RPBE//rev-vdW-DF2 predicts that the reaction CHC* → C2* + H* on Ru(0001) (remark: not checked against measurements) has a surface reaction energy ΔE, each adsorbate in its own cell of 0.55 eV.
rev-vdW-DF2 predicts that the splitting of an adsorbed N2H4 molecule into 2 NH2 adspecies on Mo(321) (remark: not checked against measurements) has a surface reaction energy ΔE, each adsorbate in its own cell of -3.47 eV.
rev-vdW-DF2//r2SCAN+rVV10 predicts that the etch step (*O)2Si(CH3)2 + H2O(g) → (*O)2Si(CH3)(OH) + CH4(g) (H2O replacing CH3) on SiO2 (amorphous, Si-CH3 coverage 4.1 nm⁻²) (at the Si that starts bonded to O at 1.64, O at 1.65, C at 1.84 and C at 1.85 Å, whose 1.85 Å bond breaks, 1.45 nm² cell) (remark: not checked against measurements; may include the release of crowding strain; one patch of a glass that a learned potential made; one site of one small amorphous model) has a net energy change from isolated reactants to isolated products of -1.12 eV and a reaction energy from separated reactants to adsorbed products of -1.38 eV.
rev-vdW-DF2 predicts that the reaction cyclo[C(CF3)CHC(CF3)OSiHO]* → SiHOC(CF3)(CHC(CF3)(O))* on Rh(111) (remark: not checked against measurements) has a surface reaction energy ΔE, each adsorbate in its own cell of 0.40 eV.